| Formula | Symmetry | System | Functional | Remark | Result |
|---|---|---|---|---|---|
| monoclinic HfO2 | - | pair made of a C atom occupying an O lattice site and a Sn atom occupying a Hf lattice site, 3-fold Hf-coordinated O site, mean distance 2.08 Å, total magnetic moment 1 μB for q = +1 and 2 μB for q = 0 | HISS | one charge is never the lowest (negative U); the spin is unsure; other motions may carry the capture; one vibration describes it poorly; the host also self-traps holes; from an extrapolated curve; such barriers missed their lab check, and real ones can be far lower | Marcus capture barrier (hole capture at charge 0) 0.00 eV |
| β-SiC | - | Ga atom occupying a Si lattice site, total spin moment of 1 μB in the 0 charge state and 0 μB in the -1 charge state | HISS | from an extrapolated curve; such barriers missed their lab check, and real ones can be far lower | Marcus capture barrier (electron capture at charge 0) 1.72 eV; classical capture barrier from the configuration-coordinate curves (hole capture at charge -1) 0.01 eV; Marcus capture barrier (hole capture at charge -1) 0.00 eV |
| Si | - | pair made of a substitutional Sb dopant and a substitutional Te dopant, total spin moment of 0 μB in the +3 charge state and 1 μB in the +2 charge state | r2SCAN | the pair isn't bound at some charges; one charge would lose its carrier to a band; such barriers missed their lab check, and real ones can be far lower | Marcus capture barrier (electron capture at charge +3) 1.01 eV; Marcus capture barrier (hole capture at charge +2) 0.19 eV |
| cubic C | Fd-3m | substitutional Y dopant, total spin moment of 1 μB in the 0 charge state and 0 μB in the -1 charge state | r2SCAN | the carrier changes its orbital on the way; other motions may carry the capture; such barriers missed their lab check, and real ones can be far lower | Marcus capture barrier (hole capture at charge -1) 1.43 eV |
| wurtzite GaN | P63mc | Li on Ga's site next to Mg on Ga's site, net spin 1 μB at charge 0 and 2 μB at charge -1, in a metastable form at charge -1 | HSE06 | from an extrapolated curve; such barriers missed their lab check, and real ones can be far lower | Marcus capture barrier (electron capture at charge 0) 0.08 eV; classical capture barrier from the configuration-coordinate curves (hole capture at charge -1) 1.08 eV; Marcus capture barrier (hole capture at charge -1) 0.68 eV |
| zinc selenide ZnSe | - | Ge atom occupying a Zn lattice site, total spin moment of 0 μB in the +2 charge state and 1 μB in the +1 charge state | HSE06 | such barriers missed their lab check, and real ones can be far lower | Marcus capture barrier (electron capture at charge +2) 0.23 eV; classical capture barrier from the configuration-coordinate curves (hole capture at charge +1) 0.19 eV; Marcus capture barrier (hole capture at charge +1) 0.14 eV |
| alpha-quartz SiO2 | P3_221 | pair made of a Mg atom occupying a Si lattice site and a Li interstitial, total spin moment of 2 μB in the +1 charge state and 1 μB in the 0 charge state | DD-r2SCAN | the spin is unsure; such barriers missed their lab check, and real ones can be far lower | Marcus capture barrier (hole capture at charge 0) 0.30 eV |
| aluminum nitride AlN | - | P atom occupying an Al lattice site, total spin moment of 0 μB in the 0 charge state and 1 μB in the -1 charge state | DD-r2SCAN | one charge is never the lowest (negative U); other motions may carry the capture; the carrier changes its orbital on the way; such barriers missed their lab check, and real ones can be far lower | Marcus capture barrier (hole capture at charge -1) 1.60 eV |
| c-In2O3 | - | As atom occupying an O lattice site, net magnetization 0 μB (q = +5), 1 μB (q = +4), metastable geometry for q = +5 | r2SCAN | it has rearranged away from the named sites; one charge is never the lowest (negative U); an unsure charge correction; one vibration describes it poorly; the host also self-traps holes; from an extrapolated curve; such barriers missed their lab check, and real ones can be far lower | Marcus capture barrier (hole capture at charge +4) 0.11 eV |
| gallium arsenide GaAs | - | F atom occupying an As lattice site, total spin moment of 1 μB in the +1 charge state and 0 μB in the 0 charge state | HISS | one charge is never the lowest (negative U); it has rearranged away from the named sites; one vibration describes it poorly; from an extrapolated curve; such barriers missed their lab check, and real ones can be far lower | Marcus capture barrier (electron capture at charge +1) 0.01 eV; classical capture barrier from the configuration-coordinate curves (hole capture at charge 0) 0.07 eV; Marcus capture barrier (hole capture at charge 0) 0.03 eV |
| beta-Ga2O3 | - | Re atom occupying a Ga lattice site, 6-fold O-coordinated Ga site, mean distance 2.00 Å, total magnetic moment 1 μB for q = +3 and 2 μB for q = +2 | DD-r2SCAN | the carrier changes its orbital on the way; such barriers missed their lab check, and real ones can be far lower | Marcus capture barrier (electron capture at charge +3) 2.01 eV |
| beta-Si3N4 | P63/m | P on Si's site next to a vacancy of N, on the N site with 3 Si neighbours at a mean 1.74 Å, net spin 0 μB at charge +2 and 1 μB at charge +1 | DD-r2SCAN | one charge is never the lowest (negative U); one vibration describes it poorly; such barriers missed their lab check, and real ones can be far lower | Marcus capture barrier (electron capture at charge +2) 1.47 eV; classical capture barrier from the configuration-coordinate curves (hole capture at charge +1) 0.12 eV; Marcus capture barrier (hole capture at charge +1) 0.17 eV |